Calculated properties

Task: estimate the HSE06 on r2SCAN geometries result for an In atom (neighbours O at 2.05, 2.08, 2.09, 2.11 and 2.30 Å; nearest metal Zn at 3.06 Å; 4.64 Å from the defect) at an O vacancy (charge +1; the missing O was bonded to 2 In, 1 Ga and 1 Zn; nearest metals In at 1.8 Å, In at 2.1 Å, Ga at 2.1 Å, Zn at 2.7 Å and In at 3.1 Å) in amorphous InGaZnO4 (remark: not checked against measurements; a learned potential made the glass; this method's Ga and In couplings were 30 to 70% too small in two measured radicals; the isotropic part lacks core polarization).
Answer: isotropic part of the ¹¹⁵In hyperfine tensor 151 MHz, smallest-magnitude principal value of the ¹¹⁵In hyperfine tensor 143 MHz, A_mid(¹¹⁵In) (hyperfine principal value of intermediate magnitude) 144 MHz and largest-magnitude principal value of the ¹¹⁵In hyperfine tensor 165 MHz

Q: What does HSE06 on r2SCAN geometries give for an In atom (neighbours O at 2.08, 2.09, 2.10 and 2.18 Å; nearest metal Ga at 2.96 Å; 1.67 Å from the defect) with the most spin in its sphere at an O vacancy holding one H (charge 0; as H on metal; the missing O was bonded to 2 In and 2 Ga; nearest metals In at 1.7 Å, Zn at 1.8 Å, Ga at 2.2 Å, Ga at 3.2 Å and Ga at 3.6 Å) in amorphous 2:3:1 indium-gallium-zinc oxide (remark: not checked against measurements; a learned potential made the glass; it may ionize in a larger cell; this method's Ga and In couplings were 30 to 70% too small in two measured radicals; the isotropic part lacks core polarization; this form is never the stable one in HSE06)?
A: The isotropic part of the ¹¹⁵In hyperfine tensor is 1828 MHz, the smallest-magnitude principal value of the ¹¹⁵In hyperfine tensor is 1749 MHz, the A_mid(¹¹⁵In) (hyperfine principal value of intermediate magnitude) is 1755 MHz and the largest-magnitude principal value of the ¹¹⁵In hyperfine tensor is 1979 MHz.

Task: estimate the r²SCAN result for an In atom (neighbours O at 2.06, 2.13, 2.14, 2.19 and 2.24 Å; nearest metal Zn at 2.99 Å; 4.34 Å from the defect) at an O vacancy holding two H (charge +1; as two H on metals; the missing O was bonded to 1 In, 1 Ga and 2 Zn; nearest metals In at 1.8 Å, Zn at 2.2 Å, Zn at 2.2 Å, Ga at 2.3 Å and Zn at 3.5 Å) in amorphous 2:1:1 indium-gallium-zinc oxide (remark: a learned potential made the glass; the structure isn't a minimum in HSE06; this method's Ga and In couplings were 30 to 70% too small in two measured radicals; the isotropic part lacks core polarization; this form is never the stable one in HSE06).
Answer: isotropic part of the ¹¹⁵In hyperfine tensor -29.3 MHz, smallest-magnitude principal value of the ¹¹⁵In hyperfine tensor -27.5 MHz, A_mid(¹¹⁵In) (hyperfine principal value of intermediate magnitude) -29.8 MHz and largest-magnitude principal value of the ¹¹⁵In hyperfine tensor -30.5 MHz